DFT results

rhombohedral ordered K₀.₅Na₀.₅F in R3̄m, (112̄0) slab, film 7.0 angstroms in thickness by HSE06@PBE => conduction band minimum below the vacuum level 0.9 eV
cubic Ba2 Nb1 O6 Y1 in Fm3̄m, (110) slab, film 11.9 angstroms in thickness by r²SCAN => conduction band minimum below the vacuum level 2.5 eV
hexagonal Ca4 Sb2 Se1 in P6̄m2, (112̄0) slab, film 5.0 angstroms in thickness by HSE06 => conduction band minimum below the vacuum level 2.2 eV
rhombohedral F3 Ga1 in R3̄c, (101̄0) slab, film 7.2 angstroms in thickness by HSE06@PBE => conduction band minimum below the vacuum level 5.5 eV
Mo1 S2, neutral sulfur antisite on the molybdenum site in a sheet, biaxial strain ε_∥ = +1.5%, cell size 36 atoms by HSE06@PBE => conduction band minimum below the vacuum level 4.7 eV
trigonal As1 Ga3 P1 Sb1 in P3m1, (112̄0) slab, film 8.1 angstroms in thickness by GGA-PBE => conduction band minimum below the vacuum level 4.0 eV
orthorhombic Ge1 Si5 in Imm2, (100) slab, film thickness: 7.8 Å, termination: H by GGA-PBE => conduction band minimum below the vacuum level 3.3 eV
InGa2AlP4 in Cm, (010) surface, 5.9 Å film by HSE06@PBE => conduction band minimum below the vacuum level 4.2 eV
InGaO₃ II, (101̄0) slab, film 11.5 angstroms in thickness by PBEsol+D3(BJ) => conduction band minimum below the vacuum level 5.1 eV
1T-PtSe2 in P-3m1, sheet, 2 layers by LDA => conduction band minimum below the vacuum level 4.9 eV
Sr2MgWO6 in I4/m, (100) surface, 11.1 Å film by LDA => conduction band minimum below the vacuum level 3.6 eV
alpha-Li₂O, (110) slab, film 8.2 angstroms in thickness by PW91 => conduction band minimum below the vacuum level 1.5 eV